We ran r²SCAN+D3(BJ) on Ca3SbBr2Cl in P4/mmm and found that its volume is 31.1 Å³ per atom. We ran r2SCAN on RbIBr$_{2}$ in #194 and found that its volume is 54.8 Å³ per atom.